* Ni₄GeSi(011) surface [Pmn2₁], nonmagnetic calculation: DFT (r2SCAN) surface energy 1.78 J/m²
* Ni₂AlSi₃ (nickel aluminum silicide) [P3̄m1], (0001)-oriented surface, nonmagnetic calculation: DFT (r2SCAN) surface energy 1.40 J/m²
* Ca₃In₄O₉ (calcium indium oxide) [C2/m], (101)-oriented surface: r2SCAN+rVV10 surface energy 1.52 J/m²
* Ni₂Zn₂Ge (nickel zinc germanide) [P3̄m1], (011̄2)-oriented surface, nonmagnetic calculation: DFT (r2SCAN) surface energy 1.41 J/m²
* B1 lead monotelluride(100) surface: DFT (r2SCAN) surface energy 0.23 J/m²
* TiInB [Cmcm], (010) surface: DFT (r2SCAN) surface energy 0.29 J/m²
* Ba6Sc2Te3O18 [Immm], (011) surface: DFT (r2SCAN) surface energy 1.16 J/m²
* Ir2ZnGe2 [P-4c2], (113) surface: DFT (r2SCAN) (remark: perhaps lowered by a distortion) surface energy 1.62 J/m²
* Zr₄SiCN₄(011̄8) surface [R3m]: DFT (r2SCAN) surface energy 2.22 J/m²
* Ti-Mn-Co compound TiMnCo [Cmcm], (113)-oriented surface: DFT (r2SCAN) surface energy 2.37 J/m²
* Ba2Ag2O5 [Pbam], (010) surface: DFT (r2SCAN) surface energy 0.68 J/m²
* TlScTe₂ (thallium scandium telluride) [R3̄m], (0001)-oriented surface: r2SCAN+rVV10 (remark: may be polar) surface energy 0.69 J/m²
* Ca2La3N4 [C2/m], (001) surface: DFT (r2SCAN) surface energy 0.70 J/m²
* Y₃Ge₈ (yttrium germanide) [Immm], (011)-oriented surface: DFT (r2SCAN) surface energy 0.77 J/m²
* CdBe4Te5 [I-4m2], (101) surface: r2SCAN+rVV10 (remark: may be polar) surface energy 0.58 J/m²
* Th₂Tc₃CoSi₄ (thorium technetium cobalt silicide) [Ibam], (001)-oriented surface, nonmagnetic calculation: DFT (r2SCAN) surface energy 1.62 J/m²